Calculated properties

Within DFT-PBEsol, monoclinic In₃AlAs₄ (Cm) (biaxially strained by -1.5% in the (001) plane, cell otherwise fixed) (remark: doubtful: the gap is so narrow that the bands may be inverted) is found to have a direction-averaged hole mass mh (harmonic mean) of 0.054 m_0. cubic TiO₂ (Fm-3m) was studied in WC, where its direction-averaged hole mass mh (harmonic mean) equals 0.573 m_0. As measured, TiO2 (anatase, I41/amd) has a hole mass of 0.8 m_e (298 K).